At the RPBE at r²SCAN's lattice level, the vacancy–N complex (v_O–N_O) in orthorhombic Si2N2O (disilicon dinitride oxide) in Cmc2_1, No. 36 (charge state -1, Cs symmetry) (remark: the structure may be metastable in r2SCAN) shows a mean distance from N to 2 Si neighbours (for the defect's N) of 1.637 Å.